Compound & Symmetry & System & Method & Remark & Result \\
\hline
Hf$_2$Zr$_2$N$_3$ & R3m & (11$\bar{2}$0)-oriented surface, 4.8 Å film & PET-MAD-S 1.6 (machine-learned potential) & - & surface energy γ 2.44 J/m² \\
ordered SnS$_{1.5}$Se$_{0.5}$ & - & neutral antisite selenium on the sulfur sublattice (SeS) (site 1 of 3) in a sheet, 36-atom cell, from the pure elements & PBEsol & - & defect formation energy 0.17 eV \\
CsCuCl2Br & Cmcm & (100) surface, 10.8 Å film & PBEsol & doubtful & near-Fermi-level density of states (DOS, window half-width ≈ 0.2 eV) 0.638 states/eV per atom; spin polarization near E$_F$ -81.06 % \\
HfTiGe$_2$Si$_2$ & C2 & (100)-oriented surface, 4.4 Å film & PBE & - & workfunction 4.23 eV \\
bcc indium metal & - & (111)-oriented surface, 10.7 Å film & SCAN & - & near-Fermi-level density of states (DOS, window half-width ≈ 0.2 eV) 0.464 states/eV per atom \\
ordered Hf$_{0.5}$Zr$_{0.5}$O$_2$ & I4$_1$/a & (110)-oriented surface, 5.4 Å film & HSE06@PBE & - & ionization energy 6.42 eV \\
Ti2Pt2GeSi & R3m & - & r2SCAN & - & unit-cell parameter a 4.175 Å; c 20.48 Å \\
ordered AlSe$_{0.5}$S$_{0.5}$ & P$\bar{6}$m2 & neutral vacancy on the sulfur sublattice (VS), 32-atom cell & r2SCAN+rVV10 & - & calculated max. energy gap near E$_F$ 0.834 eV; calculated HOMO-LUMO gap 0.834 eV \\